Q: What does DFT-PBEsol give for monoclinic Bi3SbSe2Te4 [Cm, monoclinic]?
A: The a-axis lattice constant is 19.94 Å, the lattice parameter b is 4.269 Å, the length of lattice vector c is 7.396 Å, the mass per unit volume is 7.538 g/cm3, the ⟨d_NN⟩ is 2.979 Å and the cell angle beta (conventional cell) is 97.45 degrees.